Relaxed structures from a DFT study of Mg at the coincidence interface of Rh(111) with N-terminated TiN(111)

They can include metastable forms and reference structures, such as a clean host or a free molecule. Learned potentials proposed many of the starting structures, and made any amorphous part.

A periodic cell (MgN52Rh95Ti39), relaxed in r2SCAN with the first 42 atoms held:
187
Lattice="10.7495 0 0 -5.3747 9.3093 0 -5.3747 3.1031 21.6533" pbc="T T T"
Ti 5.374 3.112 17.783
Ti -2.484 3.81 17.783
Ti 0.38 4.551 17.793
Ti 3.301 5.223 17.793
Ti -4.519 5.936 17.786
Ti -1.626 6.723 17.834
Ti 1.259 7.416 17.793
Ti -6.606 8.067 17.834
Ti -0.823 9.596 17.786
Ti -8.7 10.267 17.783
Ti -5.842 10.967 17.786
Ti -2.952 11.709 17.834
Ti -3.728 8.833 17.927
N 0.761 2.892 18.72
N 3.7 3.566 18.724
N -1.254 5.034 18.724
N 1.647 5.73 18.673
N -6.202 6.382 18.72
N -0.368 7.916 18.72
N 2.494 8.59 18.724
N -3.282 7.118 18.843
N -5.437 9.304 18.843
N -2.466 10.077 18.843
N -4.146 4.289 18.853
N 0.416 10.743 18.853
N -7.455 11.467 18.853
Rh -2.357 3.338 20.601
Rh 0.396 3.372 20.629
Rh 3.08 3.438 20.626
Rh -5.03 3.458 20.601
Rh -1.055 5.634 20.626
Rh -6.436 5.826 20.629
Rh -3.788 5.757 20.551
Rh -2.447 7.959 20.623
Rh 0.23 7.992 20.629
Rh -7.835 8.117 20.626
Rh -5.126 8.16 20.623
Rh -1.035 10.319 20.551
Rh -9.172 10.393 20.601
Rh -6.362 10.422 20.551
Rh -3.612 10.38 20.623
Rh 1.647 5.73 20.652
Rh 2.971 1.826 1.134
Rh 0.289 1.859 1.135
Rh 1.608 4.162 1.134
Rh -2.397 6.533 1.134
Rh 0.306 6.546 1.133
Rh 3.022 6.48 1.133
Rh 5.676 6.489 1.134
Rh -1.028 8.84 1.135
Rh 4.363 8.828 1.134
Rh 5.681 1.844 1.161
Rh 8.37 1.856 1.161
Rh 4.317 4.141 1.154
Rh -1.063 4.211 1.154
Rh 7.015 4.177 1.161
Rh -3.729 8.833 1.163
Rh 1.686 8.836 1.154
Rh -1.044 1.073 3.32
Rh 1.644 1.072 3.33
Rh 4.333 1.079 3.32
Rh 7.022 1.069 3.342
Rh -2.38 3.407 3.342
Rh 0.307 3.404 3.33
Rh 2.982 3.402 3.342
Rh 5.672 3.404 3.341
Rh -3.725 5.729 3.32
Rh -1.038 5.738 3.342
Rh 1.647 5.73 3.331
Rh 4.332 5.733 3.329
Rh -5.068 8.056 3.33
Rh -2.386 8.06 3.331
Rh 0.302 8.052 3.329
Rh 2.995 8.05 3.342
Rh -1.048 2.617 5.521
Rh 1.64 2.607 5.539
Rh 4.336 2.62 5.533
Rh 7.021 2.626 5.538
Rh 0.296 4.949 5.524
Rh 2.996 4.95 5.524
Rh -2.393 4.952 5.533
Rh 5.688 4.952 5.52
Rh -3.727 7.275 5.53
Rh -1.054 7.295 5.539
Rh 1.647 7.288 5.524
Rh 4.352 7.286 5.539
Rh -5.078 9.609 5.53
Rh -2.382 9.612 5.53
Rh 0.298 9.619 5.521
Rh 2.993 9.615 5.534
Rh 0.302 1.845 7.724
Rh 8.361 1.808 7.734
Rh 2.993 1.882 7.727
Rh 5.641 1.876 7.733
Rh -3.689 4.198 7.733
Rh -1.019 4.153 7.714
Rh 1.65 4.181 7.71
Rh 4.345 4.213 7.714
Rh -2.36 6.488 7.728
Rh 0.301 6.502 7.71
Rh 2.986 6.509 7.71
Rh 5.684 6.508 7.724
Rh -1.045 8.835 7.723
Rh 1.612 8.826 7.715
Rh 4.307 8.822 7.727
Mg -3.728 8.833 7.774
Rh -2.326 3.292 9.902
Rh 0.379 3.348 9.898
Rh 3.061 3.469 9.896
Rh 5.744 3.509 9.9
Rh -1.018 5.635 9.897
Rh -3.668 5.725 9.94
Rh 1.646 5.73 9.866
Rh 4.342 5.824 9.898
Rh -2.406 8.001 9.939
Rh 0.216 8.018 9.899
Rh -5.112 8.105 9.939
Rh 2.896 8.084 9.897
Rh -6.45 10.335 9.936
Rh -3.668 10.394 9.939
Rh -1.068 10.438 9.935
Rh 1.519 10.391 9.903
N -2.024 2.161 11.685
N -4.176 4.338 11.684
N -3.323 7.175 11.665
N -5.368 9.312 11.665
N -2.494 10.015 11.666
N 0.391 10.695 11.686
N 0.793 2.875 11.802
N 3.663 3.54 11.803
N -1.259 5.08 11.803
N 1.646 5.731 11.849
N 4.545 6.42 11.802
N -0.4 7.897 11.803
N 2.536 8.573 11.803
Ti 7.021 2.628 12.6
Ti 4.117 1.857 12.726
Ti -0.853 3.397 12.689
Ti 2.033 4.043 12.728
Ti 4.918 4.734 12.688
Ti -2.943 5.526 12.728
Ti -0.009 6.24 12.729
Ti 2.913 6.91 12.729
Ti -4.973 7.651 12.741
Ti -2.083 8.348 12.742
Ti 0.873 9.064 12.689
Ti -6.986 9.808 12.727
Ti -4.132 10.502 12.741
N 5.375 3.099 14.026
N -2.497 3.818 14.025
N 2.062 10.275 14.026
N 2.47 2.376 14.068
N 0.401 4.536 14.088
N 3.303 5.249 14.088
N -4.551 5.977 14.057
N -1.671 6.695 14.068
N 1.236 7.405 14.088
N -6.609 8.121 14.068
N -3.728 8.833 14.061
N -0.843 9.55 14.057
N -5.79 10.974 14.057
Ti -4.146 4.283 15.233
Ti 0.422 10.747 15.233
Ti -7.461 11.472 15.233
Ti 0.798 2.849 15.265
Ti 3.718 3.551 15.259
Ti -1.275 5.027 15.259
Ti 1.647 5.73 15.262
Ti -6.184 6.435 15.264
Ti -3.31 7.18 15.289
Ti -0.424 7.906 15.264
Ti 2.497 8.613 15.258
Ti -5.369 9.298 15.289
Ti -2.505 10.023 15.289
N 2.058 4.054 16.436
N -0.011 6.212 16.435
N 2.893 6.925 16.435
N -3.728 2.627 16.46
N -0.847 3.34 16.453
N 4.963 4.766 16.453
N -2.907 5.484 16.466
N -4.961 7.644 16.5
N -2.082 8.36 16.5
N 0.823 9.084 16.453
N -7.041 9.797 16.465
N -4.143 10.495 16.5
N -1.238 11.22 16.466

A periodic cell (MgN52Rh95Ti39), relaxed in r2SCAN with the first 42 atoms held:
187
Lattice="10.7495 0 0 -5.3747 9.3093 0 -5.3747 3.1031 21.6533" pbc="T T T"
Ti 5.374 3.112 17.783
Ti -2.484 3.81 17.783
Ti 0.38 4.551 17.793
Ti 3.301 5.223 17.793
Ti -4.519 5.936 17.786
Ti -1.626 6.723 17.834
Ti 1.259 7.416 17.793
Ti -6.606 8.067 17.834
Ti -0.823 9.596 17.786
Ti -8.7 10.267 17.783
Ti -5.842 10.967 17.786
Ti -2.952 11.709 17.834
Ti -3.728 8.833 17.927
N 0.761 2.892 18.72
N 3.7 3.566 18.724
N -1.254 5.034 18.724
N 1.647 5.73 18.673
N -6.202 6.382 18.72
N -0.368 7.916 18.72
N 2.494 8.59 18.724
N -3.282 7.118 18.843
N -5.437 9.304 18.843
N -2.466 10.077 18.843
N -4.146 4.289 18.853
N 0.416 10.743 18.853
N -7.455 11.467 18.853
Rh -2.357 3.338 20.601
Rh 0.396 3.372 20.629
Rh 3.08 3.438 20.626
Rh -5.03 3.458 20.601
Rh -1.055 5.634 20.626
Rh -6.436 5.826 20.629
Rh -3.788 5.757 20.551
Rh -2.447 7.959 20.623
Rh 0.23 7.992 20.629
Rh -7.835 8.117 20.626
Rh -5.126 8.16 20.623
Rh -1.035 10.319 20.551
Rh -9.172 10.393 20.601
Rh -6.362 10.422 20.551
Rh -3.612 10.38 20.623
Rh 1.647 5.73 20.652
Rh 2.96 1.823 1.135
Rh 0.273 1.854 1.137
Rh 1.595 4.157 1.131
Rh -2.415 6.525 1.143
Rh 0.29 6.54 1.132
Rh 3.008 6.477 1.131
Rh 5.664 6.483 1.135
Rh -1.043 8.837 1.137
Rh 4.349 8.826 1.136
Rh 5.67 1.842 1.157
Rh 8.353 1.853 1.158
Rh 4.303 4.135 1.153
Rh -1.081 4.205 1.154
Rh 7 4.171 1.157
Rh -3.742 8.828 1.157
Rh 1.672 8.834 1.153
Rh -1.067 1.061 3.332
Rh 1.618 1.068 3.321
Rh 4.304 1.07 3.33
Rh 6.995 1.061 3.344
Rh -2.409 3.398 3.34
Rh 0.28 3.396 3.323
Rh 2.957 3.396 3.342
Rh 5.645 3.394 3.338
Rh -3.754 5.725 3.336
Rh -1.06 5.727 3.341
Rh 1.622 5.724 3.325
Rh 4.303 5.725 3.321
Rh -5.097 8.048 3.323
Rh 0.278 8.046 3.324
Rh 2.967 8.043 3.34
Rh -2.409 8.054 3.328
Rh -1.082 2.61 5.521
Rh 1.608 2.611 5.525
Rh 4.296 2.617 5.538
Rh 6.982 2.618 5.535
Rh -2.429 4.941 5.534
Rh 0.257 4.943 5.51
Rh 2.961 4.938 5.522
Rh 5.654 4.948 5.508
Rh -3.764 7.271 5.532
Rh -1.081 7.275 5.523
Rh 1.61 7.274 5.522
Rh 4.303 7.266 5.529
Rh -5.109 9.596 5.53
Rh -2.424 9.592 5.516
Rh 0.261 9.607 5.527
Rh 2.952 9.602 5.538
Rh 0.267 1.818 7.716
Rh 8.305 1.798 7.73
Rh 2.934 1.853 7.715
Rh 5.581 1.862 7.737
Rh -1.067 4.136 7.702
Rh 1.602 4.176 7.691
Rh 4.29 4.198 7.723
Rh 6.998 4.174 7.734
Rh -2.419 6.479 7.725
Rh 0.252 6.483 7.699
Rh 2.939 6.493 7.711
Rh 5.648 6.513 7.724
Rh -3.774 8.82 7.693
Rh -1.12 8.819 7.716
Rh 1.556 8.816 7.714
Rh 4.272 8.816 7.722
Rh -2.404 3.286 9.896
Rh 0.286 3.33 9.866
Rh 5.674 3.464 9.879
Rh -1.067 5.617 9.879
Rh 1.593 5.749 9.854
Rh 4.311 5.853 9.882
Rh -2.494 7.981 9.913
Rh 0.156 8.006 9.891
Rh -5.149 8.118 9.915
Rh 2.85 8.082 9.885
Rh -3.764 10.347 9.88
Rh -1.145 10.392 9.936
Rh 1.443 10.375 9.92
Mg 2.952 3.441 9.981
Rh -3.727 5.664 9.974
Rh -6.531 10.349 9.961
N -2.471 10.054 11.65
N -1.997 2.155 11.671
N -4.154 4.343 11.678
N -3.293 7.179 11.678
N -5.352 9.308 11.669
N 0.424 10.702 11.715
N 0.869 2.895 11.763
N -1.229 5.077 11.799
N 1.672 5.704 11.844
N 4.559 6.423 11.795
N -0.384 7.901 11.807
N 2.55 8.571 11.8
N 3.687 3.56 11.874
Ti 7.058 2.637 12.613
Ti 4.152 1.881 12.722
Ti -0.802 3.385 12.667
Ti 4.946 4.747 12.697
Ti -2.907 5.53 12.73
Ti 0.021 6.236 12.717
Ti 2.925 6.902 12.721
Ti -4.955 7.658 12.734
Ti -2.061 8.357 12.727
Ti 0.898 9.067 12.694
Ti -6.967 9.802 12.738
Ti -4.105 10.51 12.727
Ti 2.065 4.044 12.814
N 5.399 3.104 14.038
N -2.474 3.818 14.017
N 2.082 10.276 14.028
N -5.77 10.981 14.047
N 2.483 2.371 14.083
N 0.415 4.537 14.091
N 3.32 5.261 14.101
N -4.534 5.977 14.056
N -1.654 6.698 14.064
N 1.25 7.406 14.087
N -6.594 8.124 14.067
N -3.712 8.838 14.056
N -0.831 9.557 14.06
Ti -4.127 4.287 15.238
Ti 0.44 10.747 15.24
Ti -7.446 11.474 15.231
Ti 0.804 2.846 15.273
Ti 3.738 3.556 15.273
Ti -1.259 5.023 15.253
Ti 1.657 5.738 15.273
Ti -6.174 6.44 15.262
Ti -3.299 7.182 15.287
Ti -0.415 7.904 15.262
Ti 2.51 8.616 15.258
Ti -5.356 9.3 15.287
Ti -2.493 10.029 15.286
N 2.066 4.056 16.439
N -0.003 6.215 16.437
N 2.901 6.928 16.438
N -3.718 2.629 16.46
N -0.839 3.341 16.455
N 4.975 4.769 16.457
N -2.898 5.487 16.465
N -4.951 7.648 16.5
N -2.072 8.36 16.497
N 0.831 9.084 16.453
N -7.031 9.798 16.465
N -4.135 10.494 16.501
N -1.228 11.219 16.47

A periodic cell (MgN52Rh95Ti39), relaxed in r2SCAN with the first 42 atoms held:
187
Lattice="10.7495 0 0 -5.3747 9.3093 0 -5.3747 3.1031 21.6533" pbc="T T T"
Ti 5.374 3.112 17.783
Ti -2.484 3.81 17.783
Ti 0.38 4.551 17.793
Ti 3.301 5.223 17.793
Ti -4.519 5.936 17.786
Ti -1.626 6.723 17.834
Ti 1.259 7.416 17.793
Ti -6.606 8.067 17.834
Ti -0.823 9.596 17.786
Ti -8.7 10.267 17.783
Ti -5.842 10.967 17.786
Ti -2.952 11.709 17.834
Ti -3.728 8.833 17.927
N 0.761 2.892 18.72
N 3.7 3.566 18.724
N -1.254 5.034 18.724
N 1.647 5.73 18.673
N -6.202 6.382 18.72
N -0.368 7.916 18.72
N 2.494 8.59 18.724
N -3.282 7.118 18.843
N -5.437 9.304 18.843
N -2.466 10.077 18.843
N -4.146 4.289 18.853
N 0.416 10.743 18.853
N -7.455 11.467 18.853
Rh -2.357 3.338 20.601
Rh 0.396 3.372 20.629
Rh 3.08 3.438 20.626
Rh -5.03 3.458 20.601
Rh -1.055 5.634 20.626
Rh -6.436 5.826 20.629
Rh -3.788 5.757 20.551
Rh -2.447 7.959 20.623
Rh 0.23 7.992 20.629
Rh -7.835 8.117 20.626
Rh -5.126 8.16 20.623
Rh -1.035 10.319 20.551
Rh -9.172 10.393 20.601
Rh -6.362 10.422 20.551
Rh -3.612 10.38 20.623
Rh 1.647 5.73 20.652
Rh 2.975 1.826 1.133
Rh 0.291 1.856 1.141
Rh 1.612 4.162 1.131
Rh -2.4 6.532 1.134
Rh 0.308 6.547 1.129
Rh 3.024 6.48 1.133
Rh 5.678 6.487 1.137
Rh -1.027 8.842 1.141
Rh 4.363 8.827 1.137
Rh 5.683 1.846 1.156
Rh 8.367 1.855 1.161
Rh 4.32 4.14 1.155
Rh -1.064 4.211 1.157
Rh 7.013 4.174 1.158
Rh -3.728 8.831 1.157
Rh 1.687 8.837 1.152
Rh -1.038 1.068 3.333
Rh 1.641 1.077 3.314
Rh 4.33 1.075 3.335
Rh 7.027 1.072 3.33
Rh -2.38 3.406 3.343
Rh 0.308 3.404 3.325
Rh 2.985 3.402 3.341
Rh 5.673 3.404 3.345
Rh -3.722 5.736 3.336
Rh -1.037 5.73 3.325
Rh 1.647 5.73 3.33
Rh 4.332 5.733 3.328
Rh 2.994 8.049 3.342
Rh -5.067 8.056 3.33
Rh -2.38 8.06 3.33
Rh 0.302 8.053 3.329
Rh -1.043 2.619 5.527
Rh 1.642 2.618 5.526
Rh 4.337 2.612 5.545
Rh 7.024 2.623 5.53
Rh 0.296 4.949 5.516
Rh 2.995 4.95 5.524
Rh -2.384 4.954 5.534
Rh 5.689 4.952 5.526
Rh -3.712 7.29 5.549
Rh -1.039 7.278 5.525
Rh 1.639 7.291 5.528
Rh 4.345 7.282 5.533
Rh -5.066 9.609 5.531
Rh -2.39 9.61 5.527
Rh 0.307 9.615 5.521
Rh 2.991 9.616 5.531
Rh 0.324 1.824 7.723
Rh 8.361 1.807 7.73
Rh 2.987 1.889 7.729
Rh 5.661 1.901 7.735
Rh -3.689 4.194 7.732
Rh -1.015 4.152 7.709
Rh 1.654 4.187 7.708
Rh 4.349 4.218 7.713
Rh -5.048 6.531 7.733
Rh -2.372 6.486 7.736
Rh 0.31 6.482 7.705
Rh 2.986 6.511 7.707
Rh -3.732 8.832 7.715
Rh 1.635 8.827 7.707
Rh 4.328 8.822 7.724
Mg -1.045 8.86 7.775
Rh -2.334 3.294 9.895
Rh 0.377 3.342 9.889
Rh 3.061 3.476 9.894
Rh 5.736 3.495 9.905
Rh -1.023 5.647 9.886
Rh 1.652 5.726 9.87
Rh 4.35 5.822 9.893
Rh 0.236 8.005 9.916
Rh -5.108 8.12 9.926
Rh 2.901 8.08 9.893
Rh -3.66 10.369 9.903
Rh 1.519 10.373 9.881
Rh -3.676 5.691 9.965
Rh -2.461 7.98 9.953
Rh -6.468 10.347 9.953
Rh -1.063 10.467 9.995
N -2.025 2.157 11.679
N -4.176 4.341 11.684
N -3.315 7.171 11.699
N -5.377 9.3 11.672
N -2.498 10.026 11.664
N 0.385 10.691 11.683
N 0.796 2.869 11.794
N 3.658 3.544 11.805
N -1.258 5.08 11.798
N 1.643 5.731 11.849
N 4.544 6.426 11.799
N -0.424 7.901 11.802
N 2.529 8.572 11.8
Ti 7.017 2.626 12.592
Ti 4.111 1.864 12.742
Ti -0.853 3.395 12.682
Ti 2.029 4.045 12.728
Ti 4.915 4.737 12.689
Ti -2.94 5.521 12.739
Ti -0.014 6.242 12.723
Ti 2.908 6.912 12.728
Ti -4.975 7.646 12.745
Ti 0.864 9.059 12.686
Ti -6.994 9.805 12.732
Ti -4.135 10.503 12.735
Ti -2.087 8.348 12.755
N 5.372 3.1 14.023
N -2.497 3.815 14.024
N 2.059 10.274 14.023
N 2.467 2.376 14.069
N 0.398 4.536 14.086
N 3.301 5.249 14.087
N -4.552 5.975 14.061
N -1.671 6.693 14.074
N 1.233 7.405 14.086
N -6.613 8.12 14.071
N -3.732 8.835 14.066
N -0.845 9.552 14.06
N -5.793 10.973 14.054
Ti -4.148 4.28 15.233
Ti 0.422 10.747 15.233
Ti -7.461 11.472 15.232
Ti 0.798 2.847 15.262
Ti 3.716 3.554 15.26
Ti -1.273 5.026 15.259
Ti 1.645 5.73 15.26
Ti -6.186 6.436 15.265
Ti -3.313 7.179 15.295
Ti -0.425 7.908 15.266
Ti 2.494 8.614 15.259
Ti -5.372 9.298 15.29
Ti -2.506 10.024 15.292
N 2.056 4.055 16.435
N -0.011 6.211 16.435
N 2.89 6.925 16.435
N -3.728 2.627 16.46
N -0.848 3.34 16.453
N 4.962 4.766 16.453
N -2.908 5.483 16.466
N -4.962 7.644 16.502
N -2.083 8.36 16.501
N 0.823 9.084 16.454
N -7.042 9.797 16.465
N -4.144 10.495 16.5
N -1.24 11.22 16.467

A slab (MgN52Rh96Ti39), relaxed in r2SCAN with the first 42 atoms held:
188
Lattice="10.7495 0 0 -5.3747 9.3093 0 0 0 32.72" pbc="T T F"
Ti 4.55 0.288 12.48
Ti 7.422 0.958 12.477
Ti -0.469 1.658 12.48
Ti 2.421 2.4 12.529
Ti 5.373 3.112 12.477
Ti 8.263 3.81 12.477
Ti 0.378 4.551 12.488
Ti 3.299 5.223 12.488
Ti 6.228 5.936 12.48
Ti -1.627 6.724 12.529
Ti 1.257 7.416 12.488
Ti 4.141 8.067 12.529
Ti -3.73 8.833 12.622
N 0.759 2.892 13.415
N 3.698 3.566 13.418
N -1.256 5.034 13.418
N 1.645 5.73 13.367
N 4.545 6.382 13.415
N -0.37 7.916 13.415
N 2.493 8.59 13.418
N 2.907 0.768 13.537
N 5.789 1.435 13.547
N 8.667 2.158 13.547
N 6.601 4.289 13.547
N -3.284 7.118 13.537
N 5.31 9.304 13.537
Rh 4.339 1.011 15.246
Rh 9.76 1.114 15.246
Rh 6.96 5.757 15.246
Rh 1.761 1.071 15.317
Rh 6.95 1.084 15.296
Rh 8.39 3.339 15.296
Rh 0.394 3.373 15.324
Rh 3.078 3.438 15.32
Rh 5.717 3.459 15.296
Rh -1.057 5.635 15.32
Rh 1.645 5.73 15.347
Rh 4.311 5.826 15.324
Rh -2.448 7.959 15.317
Rh 0.228 7.992 15.324
Rh 2.913 8.118 15.32
Rh 5.621 8.16 15.317
Mg 6.196 5.982 5.251
N 6.59 4.373 6.45
N 2.88 0.702 6.499
N 5.781 1.444 6.487
N 8.663 2.16 6.487
N 0.817 2.863 6.496
N 3.724 3.588 6.519
N -1.264 5.026 6.519
N 1.66 5.737 6.484
N 4.611 6.43 6.455
N -3.366 7.119 6.462
N -0.435 7.882 6.488
N 2.481 8.588 6.488
N 5.369 9.294 6.529
Ti 9.076 0.494 7.29
Ti 1.236 1.206 7.302
Ti 4.124 1.89 7.292
Ti 7.015 2.638 7.254
Ti -0.831 3.342 7.285
Ti 2.048 4.059 7.283
Ti 0.008 6.218 7.281
Ti 2.898 6.925 7.255
Ti -2.08 8.349 7.272
Ti 0.822 9.072 7.271
Ti 4.907 4.732 7.402
Ti -2.848 5.481 7.411
Ti 5.765 7.703 7.425
N 4.53 0.238 8.777
N 7.434 0.961 8.763
N -0.424 1.674 8.793
N 2.464 2.379 8.793
N 5.369 3.112 8.772
N 8.251 3.829 8.773
N 0.413 4.535 8.782
N 3.311 5.261 8.776
N 6.197 5.975 8.84
N -1.673 6.692 8.785
N 1.232 7.399 8.766
N 4.135 8.108 8.785
N -3.731 8.822 8.801
Ti 5.785 1.433 9.933
Ti 8.664 2.172 9.935
Ti 0.806 2.868 9.935
Ti 1.656 5.73 9.913
Ti -0.41 7.885 9.929
Ti 2.498 8.618 9.936
Ti 10.74 0.013 9.995
Ti 2.869 0.704 9.972
Ti 3.705 3.542 9.961
Ti 6.599 4.29 9.964
Ti -1.255 5.023 9.965
Ti 4.547 6.435 9.966
Ti -3.316 7.167 9.999
N -0.841 3.339 11.147
N 2.055 4.056 11.123
N -0.006 6.214 11.12
N 2.885 6.926 11.123
N 0.816 9.08 11.137
N 9.077 0.484 11.16
N 1.234 1.188 11.186
N 4.132 1.91 11.159
N 7.019 2.622 11.161
N 4.955 4.769 11.155
N -2.898 5.484 11.171
N 5.784 7.651 11.194
N -2.08 8.36 11.185
Rh 0.303 0.335 17.485
Rh 3.018 0.279 17.485
Rh 5.674 0.286 17.487
Rh 8.347 0.322 17.488
Rh -1.03 2.631 17.487
Rh 1.681 2.631 17.504
Rh 4.359 2.629 17.488
Rh 7.019 2.626 17.511
Rh -2.399 4.928 17.487
Rh 0.307 4.947 17.509
Rh 2.99 4.963 17.508
Rh 5.664 4.962 17.488
Rh -1.057 7.247 17.504
Rh -3.762 7.265 17.485
Rh 1.636 7.28 17.508
Rh 4.309 7.311 17.504
Rh 0.301 1.845 19.678
Rh 2.988 1.845 19.688
Rh 5.674 1.849 19.679
Rh 8.362 1.85 19.679
Rh -1.047 4.177 19.684
Rh 1.644 4.173 19.695
Rh 4.333 4.176 19.684
Rh 7.018 4.178 19.679
Rh -2.392 6.506 19.688
Rh 0.296 6.507 19.695
Rh 2.99 6.508 19.695
Rh 5.678 6.508 19.678
Rh -3.732 8.832 19.681
Rh -1.049 8.834 19.678
Rh 1.643 8.835 19.684
Rh 4.334 8.835 19.688
Rh 1.644 1.075 21.892
Rh 4.334 1.072 21.889
Rh 7.02 1.075 21.892
Rh 9.707 1.077 21.889
Rh 0.299 3.405 21.888
Rh 2.989 3.4 21.891
Rh 5.675 3.399 21.892
Rh 8.36 3.402 21.892
Rh -1.045 5.729 21.891
Rh 1.644 5.729 21.891
Rh 4.329 5.726 21.887
Rh 7.015 5.728 21.888
Rh -2.387 8.056 21.891
Rh 0.304 8.056 21.888
Rh 2.988 8.058 21.891
Rh 5.674 8.056 21.891
Rh 0.299 0.299 24.069
Rh 2.986 0.297 24.069
Rh 5.674 0.297 24.069
Rh 8.363 0.299 24.07
Rh -1.045 2.627 24.069
Rh 1.641 2.625 24.068
Rh 4.329 2.622 24.069
Rh 7.017 2.625 24.07
Rh -2.392 4.955 24.069
Rh 0.296 4.954 24.073
Rh 2.985 4.951 24.073
Rh 5.671 4.952 24.068
Rh -3.735 7.28 24.069
Rh -1.045 7.281 24.068
Rh 1.644 7.281 24.073
Rh 4.33 7.279 24.068
Rh 0.301 1.85 26.222
Rh 2.99 1.849 26.222
Rh 5.677 1.85 26.223
Rh 8.362 1.85 26.224
Rh -1.043 4.176 26.224
Rh 1.645 4.176 26.222
Rh 4.333 4.176 26.223
Rh 7.02 4.176 26.223
Rh -2.387 6.503 26.222
Rh 0.301 6.505 26.222
Rh 2.99 6.504 26.222
Rh 5.676 6.504 26.222
Rh -3.73 8.832 26.222
Rh -1.042 8.832 26.222
Rh 1.645 8.833 26.224
Rh 4.332 8.833 26.222
